Computed values

Crystal & System & Functional & Remark & Result \\
\hline
elementary step CH3C(CH3)NH* + * → CH3C(CH3)N* + H* on W(110) & - & r2SCAN+rVV10//rev-vdW-DF2 & the same calculation in rev-vdW-DF2 missed its lab check & activation barrier from the adsorbed reactant 0.63 eV; energy of the transition state relative to the gas-phase reactant -1.90 eV \\
amorphous multicomponent oxide with In, Ga and Zn cations in a mole ratio of 3:1:2 & O atom (bonded to 1 In and 2 Ga; 2.56 Å from the defect) at an O vacancy holding two H (charge 0; as two H on metals; the missing O was bonded to 2 In and 1 Ga; nearest metals Ga at 1.8 Å, In at 2.1 Å, In at 2.4 Å, Ga at 3.4 Å and Zn at 3.5 Å) & r2SCAN & not checked against measurements; a learned potential made the glass; with the core hole its sign may differ & initial-state O 1s binding-energy shift (relative to its element's mean in the defect-free film) 0.49 eV; initial-state O 1s binding-energy shift (relative to the same atom without the defect) 0.05 eV \\
amorphous In-Zn oxide (In:Zn = 1:1) & O atom (neighbours Zn at 1.97 Å (which has 3 O), In at 2.08 Å (5 O), In at 2.11 Å (5 O), Zn at 2.30 Å (5 O); 2.43 Å from the defect) at an O vacancy holding one H (charge +1; as H on metal; the missing O was bonded to 1 In and 3 Zn; nearest metals Zn at 1.9 Å, Zn at 2.0 Å, Zn at 2.1 Å, Zn at 2.7 Å and In at 3.0 Å) & LAK on r2SCAN geometries & such values missed their lab check; a learned potential made the glass; includes a lasting rearrangement of the glass & quadrupole coupling C_Q of ¹⁷O 2.13 MHz; field-gradient asymmetry η 0.62 \\
perovskite SrTiO3 containing 1 Sr vacancy and 2 interstitial H per 4 formula units & lowest-energy configuration found, zero stress, space group Cm, pseudocubic axes with a ≤ b ≤ c & LDA & the same calculation in PBEsol on the r2SCAN+rVV10 structure missed its lab check & optical permittivity along a 6.21; optical permittivity along b 5.61; optical permittivity along c 5.08 \\
ZrN(100)-supported Au_5 cluster (bare support) & most stable isomer lying flat on the surface & r2SCAN+rVV10 & - & shortest Au-Au distance within the cluster 2.60 Å; shortest distance to a surface Zr atom 2.73 Å; net Bader charge on the cluster -2.22 e; net Hirshfeld spin moment on the cluster 0.0 μB; adhesion energy against the free cluster frozen in this shape (positive if bound) 10.82 eV \\
the fourth intermediate in the aqueous cleavage of the Si-N bond of Si(NH2)2F-NHSiH3 (a cluster model of silicon nitride) by H3PO4 with H3O⁺ & 3 further explicit waters, etchant at 1 mol/L, its parts already together, associative path; at this point: adduct & B3LYP-D4/C-PCM & - & Si-N distance (bond to the leaving group) 1.933 Å \\
shorted FeCAP made of (001)-oriented Pca21 Hf0.5Zr0.5O2 and (111)-oriented, titanium-terminated TiN electrodes & 8 cation planes thick, ordered alloy, rock-salt TiN strained to fit the film, abrupt single-domain model, polarization counted from cubic fluorite, with 1/6 O removed for each outermost cation at its top interface, polarized away from the top interface, at the interface that the polarization points toward & r2SCAN+rVV10 & not checked against measurements; the film became distorted at an interface; the film reconstructed here & areal density of contacts from the film's O to the electrode's Ti 22.7 per nm²; shortest length of contacts from the film's O to the electrode's Ti 2.08 Å; mean length of contacts from the film's O to the electrode's Ti 2.19 Å; areal density of contacts from the film's Hf to the electrode's Ti 12.6 per nm²; shortest length of contacts from the film's Hf to the electrode's Ti 2.87 Å; mean length of contacts from the film's Hf to the electrode's Ti 3.27 Å \\
a free-standing (100) film of 8 cation layers cut from polar orthorhombic (Pca21) Hf0.5Zr0.5O2 & polar axis c, Hf and Zr in alternate planes, with 2 × (O replaced by 2 F) on each face per 26 Å² cell & one-shot HSE06 on r2SCAN+rVV10 orbitals and geometries & not checked against measurements; the k-mesh can miss a band edge & ionisation energy (polarization's positive face) 10.12 eV; ionisation energy (polarization's negative face) 10.31 eV; electron affinity (polarization's positive face) 4.45 eV; electron affinity (polarization's negative face) 4.64 eV; calculated band gap (counting any surface states) 5.67 eV \\
Ga,Ta-codoped polar orthorhombic HfO2 (Pca2₁) with 12.5% Ga and 12.5% Ta on the cation sites & zero stress, one Hf24Ga4Ta4O64 SQS supercell, coherent switching, oxygen moving across the cation planes, Pbcm pathway & LDA & the same calculation in r2SCAN+rVV10 missed its lab check; real films switch at far lower fields & intrinsic coercive field from the path's steepest slope (forward) 14.7 MV/cm; intrinsic coercive field from the path's steepest slope (backward) 14.2 MV/cm \\
o-Hf0.5Zr0.5O2 (Pca2₁, polar) & (011) film with εxx = εyy = +2% in the film plane, one quasirandom Hf16Zr16O64 supercell, monodomain, index 1 for the long axis, index 3 for the polarization direction relative to fluorite & LDA & not checked against measurements & elastic constant C44 89 GPa; elastic constant C55 83 GPa; elastic constant C66 125 GPa \\
aqueous-phase conversion of [SnCl(H2O)3]⁺ to [SnCl(OH)(H2O)2] with release of H⁺ & - & DLPNO-CCSD(T)/CBS//B3LYP-D4 plus ωB97M-V/SMD solvation with no outer waters and a literature proton hydration energy & the same calculation in ωB97M-V/SMD missed its lab check; the method's mean absolute error on like measurements is 4.4 log units & pKa at 25 °C 2.7 \\
Al-terminated γ-TiAl(110) with one Ti atom replaced by Mo at a depth of 4.2 Å & indices given with respect to the four-atom unit cell & BEEF-vdW on rescaled rev-vdW-DF2 geometries & the same calculation in rev-vdW-DF2 missed its lab check on pure metals & substitution energy (Mo taken from solid Mo, Ti returned to solid Ti) 0.27 eV \\